Simulation summary

Formula & Space group & System & Theory & Remark & Transition level ε(+1/0) measured from the VBM [eV] & Pressure coefficient of ε(+1/0) − EV [meV/GPa] & Pressure coefficient of EC − ε(+1/0) [meV/GPa] \\
\hline
wurtzite AlN & P63mc & Ge on Al's site next to Mg on Al's site, in its lowest form at each charge & HSE & its two charges lie on unlike sites or axes; not checked against measurements & 0.23 & -5 & 48 \\